First-principles data

1. ordered Sn0.1Ge0.6Si0.3 [Cm, no. 8], B-for-Si substitution (site 1 of 3), sublattice concentration 1/9: PBEsol (remark: doubtful) energy of substitution 0.61 eV
2. WMo3 [R-3m], (0001) surface, 3.7 Å film: r2SCAN (remark: doubtful: it includes the strain energy of another functional's geometry) surface energy 3.31 J/m²
3. BaAu2(11-20) surface [P6/mmm, no. 191], 12.0 Å thick film: r2SCAN (remark: doubtful: it includes the strain energy of another functional's geometry) surface energy 0.70 J/m²
4. ferroelectric LiTaO3 [R3c], (11-20) surface, 5.1 Å film: r2SCAN ionization potential 6.59 eV
5. ordered Ge0.125Si0.875 [R3, no. 146]: LDA average DOS within approximately ±0.4 eV of the Fermi level 0.134 states/eV per atom
6. MnBi2Te4 [R-3m, no. 166], 2D slab, 1-layer-thick film: optB88-vdW EA 4.13 eV
7. rock-salt PbS, neutral Pb vacancy, 32-atom cell, Pb-rich growth conditions: PBE (remark: doubtful) formation enthalpy 2.47 eV
8. Cu2GaAlO4 [P-3m1, no. 164], neutral Ga vacancy, 32-atom supercell, referenced to the pure elements: r²SCAN+D3(BJ)-ATM (remark: doubtful: it includes the strain energy of another functional's geometry) formation enthalpy 7.35 eV